We ran RPBE at r2SCAN's lattice on the Si(C)–H(i) complex in cubic carbon (Fd-3m) (charge +1, C1 symmetry, local vibrational mode: the 2nd highest of 2) and found that its harmonic vibrational frequency (96-site supercell, single k-point) is 1794 cm-1.
When the band of the torsion of OH bonded to Hf (3 modes per cell) on hydroxylated (-111)-oriented monoclinic HfO2 surface with 2.3 × 10¹⁴ terminal and 2.3 × 10¹⁴ bridging OH per cm² (1.3 nm² cell) is calculated with rev-vdW-DF2 (remark: such values missed their lab check in r2SCAN+rVV10), the ω_harm (intensity-weighted mean) is 531 cm-1.
When the band of the bend of CH bonded to two C and Hf (the 5th highest in wavenumber of 5 such; 3 modes per cell) at the reacting site before the step O-Hf(C5H5)(NMe2)2* → O-HfH(C5H5)(NMe2)* + MeN=CH2 (earlier: HfCp(NMe2)3 binds at O-H and loses NMe2 as HNMe2) on α-cristobalite SiO2(101) surface with 4.9 single silanol groups per nm² (1.6 nm² cell) is calculated with r2SCAN+rVV10 (remark: such values missed their lab check in r2SCAN+rVV10), the ω_harm (intensity-weighted mean) is 817 cm-1 and the harmonic frequency with H replaced by D is 633 cm-1.
We ran DFT-PBEsol on the band of the twist of CH2 bonded to two C (one mode per cell) at the reacting site after the step Si-H* + Si(nPr)(OMe)3 → Si-Si(nPr)(OMe)2* + MeOH on 2×1-reconstructed (100) face of silicon with one hydrogen atom chemisorbed on every dimer atom (1.2 nm² cell) (remark: the product may have lower forms) and found that its ν̃_harm is 1264 cm-1.
When gaseous RhOI2 (name: diiodooxorhodium) is calculated with ωB97X-D3(BJ), the harmonic frequency 1 of 6 (lowest to highest) is 56 cm-1, the harmonic frequency 2 of 6 (lowest to highest) is 74 cm-1, the harmonic frequency 3 of 6 (lowest to highest) is 174 cm-1, the harmonic frequency 4 of 6 (lowest to highest) is 223 cm-1, the harmonic frequency 5 of 6 (lowest to highest) is 299 cm-1 and the harmonic frequency 6 of 6 (lowest to highest) is 1044 cm-1.
We ran r2SCAN+rVV10 on the band of the Hf-N stretch of N bonded to two C and Hf (mixed with the rock of CH3 bonded to N; skeletal bend at N bonded to two C and Hf; the 2nd highest in wavenumber of 3 such; one mode per cell) at the reacting site after the step O-H* + Hf(NEtMe)4 → O-Hf(NEtMe)3* + HNEtMe on dimerized Ge(100)-(2×1) slab with one Ge–OH and one Ge–H bond per dimer (all Ge–OH on the same side of the row) (1.3 nm² cell) (remark: the product may have lower forms) and found that its ν̃_harm is 517 cm-1 and its harmonic frequency with H replaced by D is 463 cm-1.
When gaseous BO2⁺ (triplet, cation of: boron dioxide) is calculated with ωB97X-D3(BJ), the harmonic frequency 1 of 4 (lowest to highest) is 349 cm-1, the harmonic frequency 2 of 4 (lowest to highest) is 351 cm-1, the harmonic frequency 3 of 4 (lowest to highest) is 968 cm-1 and the harmonic frequency 4 of 4 (lowest to highest) is 1716 cm-1.
When the band of the rock of SiH2 bonded to Cl and O (mixed with the twist of SiH2 bonded to Cl and O; one mode per cell) at the reacting site after the step O-H* + SiH2Cl2 → O-SiH2Cl* + HCl on (0001)-oriented α-Al2O3 with a hydroxylated surface (15.3 bridging OH sites/nm²) (1.4 nm² cell) is calculated with DFT-PBEsol (remark: such values missed their lab check in r2SCAN+rVV10; the product may have lower forms), the ν̃_harm is 652 cm-1.